HSE06 + transition-state theory with r2SCAN prefactors predicts that H interstitial in amorphous In-Ga-O (In:Ga = 1:2) (mean of the values at the individual sites) (remark: a learned potential made the glass; not checked against measurements) has a log10(k/s⁻¹) for the lowest-barrier proton transfer between O atoms at 100 °C, q = +1 of 3.8, a log10(k/s⁻¹) for the lowest-barrier proton transfer between O atoms at 250 °C, q = +1 of 6.1 and a log10(k/s⁻¹) for the lowest-barrier proton transfer between O atoms at 400 °C, q = +1 of 7.6. HISS + transition-state theory with r2SCAN prefactors gives H_O in a-InGaO (In:Ga = 2:1) (mean of the values at the individual sites) (remark: a learned potential made the glass; not checked against measurements; in r2SCAN it would probably ionise first at some sites) a log₁₀ Γ (Γ in s⁻¹), minimum-barrier hop from metal-bonded H to hydroxyl, charge +1, T = 100 °C of -5.6, a log₁₀ Γ (Γ in s⁻¹), minimum-barrier hop from metal-bonded H to hydroxyl, charge +1, T = 250 °C of -0.3 and a log₁₀ Γ (Γ in s⁻¹), minimum-barrier hop from metal-bonded H to hydroxyl, charge +1, T = 400 °C of 2.8. HSE06 + transition-state theory with r2SCAN prefactors gives two H trapped at one O vacancy in amorphous In–Ga–Zn–O with an In:Ga:Zn cation ratio of 2:1:1 (mean of the values at the individual sites) (remark: a learned potential made the glass; not checked against measurements) a log10 k_hop(100 °C) in s⁻¹, minimum-Ea H migration between metal cations, defect charge 0 of 6.0, a log10 k_hop(250 °C) in s⁻¹, minimum-Ea H migration between metal cations, defect charge 0 of 8.0 and a log10 k_hop(400 °C) in s⁻¹, minimum-Ea H migration between metal cations, defect charge 0 of 9.2. r2SCAN + transition-state theory gives interstitial hydrogen in amorphous indium gallium zinc oxide (In:Ga:Zn = 2:3:1) (mean of the values at the individual sites) (remark: a learned potential made the glass; not checked against measurements) a log10(k/s⁻¹) for the lowest-barrier proton transfer between O atoms at 100 °C, q = +1 of 5.8, a log10(k/s⁻¹) for the lowest-barrier proton transfer between O atoms at 250 °C, q = +1 of 7.8 and a log10(k/s⁻¹) for the lowest-barrier proton transfer between O atoms at 400 °C, q = +1 of 8.9. HSE06 (relaxed in HSE06) + transition-state theory with r2SCAN prefactors predicts that H interstitial in amorphous Ga-Zn-O (Ga:Zn = 5:1) (mean of the values at the individual sites) (remark: a learned potential made the glass; not checked against measurements) has a log10 k_hop(100 °C) in s⁻¹, minimum-Ea H migration between metal cations, defect charge -1 of 2.3, a log10 k_hop(250 °C) in s⁻¹, minimum-Ea H migration between metal cations, defect charge -1 of 5.4 and a log10 k_hop(400 °C) in s⁻¹, minimum-Ea H migration between metal cations, defect charge -1 of 7.1. r2SCAN + transition-state theory predicts that an O vacancy occupied by a single H atom in amorphous In-Ga-Zn-O (In:Ga:Zn = 1:1:2) (mean of the values at the individual sites) (remark: a learned potential made the glass; not checked against measurements) has a log10 k_hop(100 °C) in s⁻¹, minimum-Ea H migration between metal cations, defect charge +1 of -9.9, a log10 k_hop(250 °C) in s⁻¹, minimum-Ea H migration between metal cations, defect charge +1 of -3.2 and a log10 k_hop(400 °C) in s⁻¹, minimum-Ea H migration between metal cations, defect charge +1 of 0.4. DD-PBE0 + transition-state theory with r2SCAN prefactors gives an interstitial H2 molecule in amorphous Ga-Zn oxide (Ga:Zn = 1:5) (mean over sites beside voids) (remark: a learned potential made the glass; not checked against measurements) a log10 of the lowest-barrier hop rate per second, H2 → H on metal + hydroxyl, charge 0, 100 °C of 5.3, a log10 of the lowest-barrier hop rate per second, H2 → H on metal + hydroxyl, charge 0, 250 °C of 7.2 and a log10 of the lowest-barrier hop rate per second, H2 → H on metal + hydroxyl, charge 0, 400 °C of 8.2. HSE06 (relaxed in HSE06) + transition-state theory with r2SCAN prefactors predicts that H_O in a-InGaO (In:Ga = 1:1) (mean of the values at the individual sites) (remark: a learned potential made the glass; not checked against measurements; in r2SCAN it would probably ionise first at some sites) has a log10 k_hop(100 °C) in s⁻¹, minimum-Ea H migration between metal cations, defect charge +1 of -7.8, a log10 k_hop(250 °C) in s⁻¹, minimum-Ea H migration between metal cations, defect charge +1 of -1.7 and a log10 k_hop(400 °C) in s⁻¹, minimum-Ea H migration between metal cations, defect charge +1 of 1.1.